Computed values

4H-SiC, Co-on-Si substitution, 4H polytype, charge 0, spin 1/2, on the hexagonal site of Si, about Cs symmetry, nucleus: Si with 4 C at 1.88 to 1.90 Å, 3.08 Å from the atom with the most spin, mean of 2 alike; HSE06 (remark: may be spin-contaminated); N↑ − N↓ in the atom's Voronoi cell: 0.000 electrons; integrated s spin density inside the atomic PAW sphere: 0.002 electrons; net p-electron spin within the atom's projector augmented-wave sphere: 0.001 electrons; d-orbital spin population in the atom's PAW sphere: -0.003 electrons
diamond cubic Si, Al–Pt complex (Al<sub>Si</sub>–Pt<sub>Si</sub>), charge 0, spin 1/2, about C1 symmetry, nucleus: Si with 3 Si at 2.34 to 2.36 Å and 1 Al at 2.43 Å, 6.07 Å from the atom with the most spin; HSE06; N↑ − N↓ in the atom's Voronoi cell: 0.043 electrons; integrated s spin density inside the atomic PAW sphere: 0.003 electrons; net p-electron spin within the atom's projector augmented-wave sphere: 0.018 electrons
α-quartz SiO<sub>2</sub>, Ge–vacancy complex (Ge<sub>Si</sub>–v<sub>O</sub>), charge +1, spin 1/2, about C1 symmetry, nucleus: Si with 4 O at 1.58 to 1.81 Å, part of the defect, 4.37 Å from the atom with the most spin; DD-PBE0 on HSE06 geometries (remark: this charge is never the stable one); N↑ − N↓ in the atom's Voronoi cell: 0.001 electrons
β-Si<sub>3</sub>N<sub>4</sub>, interstitial Ti, charge +1, spin 3/2, about S6 symmetry, nucleus: Si with 4 N at 1.73 to 1.74 Å, 4.53 Å from the atom with the most spin, mean of 6 alike; r2SCAN on HSE06 geometries; N↑ − N↓ in the atom's Voronoi cell: 0.003 electrons
monoclinic HfO<sub>2</sub>, N–N complex (N<sub>O</sub>–N<sub>O</sub>), charge +2, spin 1, on the O site with 3 Hf at a mean 2.08 Å and the O site with 3 Hf at a mean 2.08 Å, about C1 symmetry, nucleus: Hf with 6 O at 2.06 to 2.22 Å and 1 N at 2.26 Å, 2.26 Å from the atom with the most spin; DD-PBE0 on HSE06 geometries; N↑ − N↓ in the atom's Voronoi cell: 0.033 electrons